{"compound": "Sc-doped m-Hf0.5Zr0.5O2 (P21/c), 6.25 cat% Sc, with 1.56% compensating O vacancies", "system": "in-plane cell vectors of the polar phase's (001) plane scaled by +3% biaxial strain, own orientation of lowest energy, one special quasi-random Hf15Zr15Sc2O63 cell", "method": "r2SCAN", "remark": "not checked against measurements", "calculated energy gap (counting any defect levels) [eV]": 4.01}
{"compound": "Si(001)-(2×1):Cl with rebonded SB steps", "system": "reaction H2(g) + Cl* → H* + HCl(g) (exchange with a surface group; the two bonds swap partners) at a surface Si atom that is rebonded to a step, 4.73 nm² supercell", "method": "transition-state theory on rev-vdW-DF2//r²SCAN+rVV10", "remark": "not checked against measurements", "lg(r/s⁻¹) per free surface site, gas → TS, 1 Torr, 400 °C": -9.7, "lg(r/s⁻¹) per free surface site, gas → TS, 1 Torr, 600 °C": -6.5, "lg(r/s⁻¹) per free surface site, gas → TS, 1 Torr, 800 °C": -4.4, "lg(r/s⁻¹) per free surface site, gas → TS, 1 Torr, 1000 °C": -3.0}